Simulation summary

- a-GaZnO (Ga:Zn = 1:2), Zn atom (with a share of the trapped electrons; neighbours O at 1.96, 2.07 and 2.13 Å; nearest metal Zn at 2.36 Å; 4.11 Å from the defect) at interstitial H (charge -1; as a hydroxyl; nearest metals Zn at 2.4 Å, Ga at 2.4 Å, Zn at 2.4 Å, Zn at 2.7 Å and Zn at 2.7 Å): r2SCAN (remark: such values missed their lab check; a learned potential made the glass; metals trap two of the electrons, and in HSE06 such forms are almost never as stable as charge +1) C_Q(⁶⁷Zn) -24.7 MHz, quadrupolar asymmetry 0.09
- amorphous InGaZnO4 of low density (5.53 g/cm³), Zn atom (bonded to 4 O; 2.56 Å from the defect) at an O vacancy holding two H (charge 0; as two H on metals; the missing O was bonded to 1 Ga and 2 Zn; nearest metals Zn at 1.7 Å, Ga at 2.2 Å, Zn at 2.6 Å, Zn at 3.3 Å and Ga at 3.7 Å): r2SCAN (remark: such values missed their lab check; a learned potential made the glass; includes a lasting rearrangement of the glass) C_Q(⁶⁷Zn) -30.6 MHz, quadrupolar asymmetry 0.40
- amorphous InGaZnO_x (In/Ga/Zn molar ratio 5/1/3), Zn atom (neighbours O at 1.89, 1.90 and 1.90 Å; nearest metal Zn at 3.06 Å; 2.28 Å from the defect) at an O vacancy (charge +2; the missing O was bonded to 2 In and 2 Zn; nearest metals Zn at 2.3 Å, In at 2.6 Å, Zn at 2.8 Å, In at 2.8 Å and Ga at 3.1 Å): LAK on r2SCAN geometries (remark: such values missed their lab check; a learned potential made the glass; includes a lasting rearrangement of the glass) C_Q(⁶⁷Zn) 55.7 MHz, quadrupolar asymmetry 0.22
- amorphous InGaZnO_x (In/Ga/Zn molar ratio 2/1/2), Zn atom (bonded to 5 O; 3.92 Å from the defect) at an O vacancy holding one H (charge +1; as H on metal; the missing O was bonded to 2 In and 2 Zn; nearest metals In at 2.1 Å, In at 2.3 Å, Zn at 2.5 Å, Zn at 3.1 Å and In at 3.7 Å): LAK on r2SCAN geometries (remark: such values missed their lab check; a learned potential made the glass) C_Q(⁶⁷Zn) 26.1 MHz
- amorphous In-Ga-Zn oxide (In:Ga:Zn = 3:1:1), Zn atom (bonded to 4 O; 3.62 Å from the defect) at an O vacancy (charge +2; the missing O was bonded to 3 In and 1 Ga; nearest metals Ga at 2.1 Å, In at 2.5 Å, In at 2.5 Å, In at 2.7 Å and In at 3.3 Å): LAK on r2SCAN geometries (remark: such values missed their lab check; a learned potential made the glass) C_Q(⁶⁷Zn) 32.4 MHz
- amorphous InGaZnO_x (In/Ga/Zn molar ratio 4/2/3), Zn atom (bonded to 3 O; 3.77 Å from the defect) at interstitial H (charge -1; as H on metal; nearest metals Zn at 1.6 Å, Zn at 2.0 Å, Ga at 2.5 Å, In at 3.2 Å and In at 3.2 Å): HSE06 on r2SCAN geometries (remark: such values missed their lab check; a learned potential made the glass; usually not the lowest form at this charge) C_Q(⁶⁷Zn) 52.1 MHz
- amorphous InGaZnO_x (In/Ga/Zn molar ratio 1/1/4), Zn atom (bonded to 3 O and 1 H; to 4 O without the defect; 1.96 Å from the defect) at an O vacancy holding two H (charge 0; as two H on metals; the missing O was bonded to 1 Ga and 2 Zn; nearest metals Zn at 1.8 Å, Zn at 1.9 Å, Ga at 2.4 Å, Zn at 3.3 Å and Ga at 3.3 Å): r2SCAN (remark: such values missed their lab check; a learned potential made the glass) C_Q(⁶⁷Zn) 40.5 MHz, quadrupolar asymmetry 0.69
- a-InZnO (In:Zn = 1:2), Zn atom (neighbours O at 1.90, 1.91 and 1.95 Å; H at 1.85 Å; nearest metal In at 3.04 Å; 1.85 Å from the defect) at an O vacancy holding two H (charge +2; as one H on metal and a hydroxyl; the missing O was bonded to 2 In and 2 Zn; nearest metals Zn at 1.9 Å, In at 2.0 Å, In at 2.3 Å, Zn at 3.0 Å and Zn at 3.5 Å): HSE06 on r2SCAN geometries (remark: such values missed their lab check; a learned potential made the glass) C_Q(⁶⁷Zn) 30.6 MHz, quadrupolar asymmetry 0.51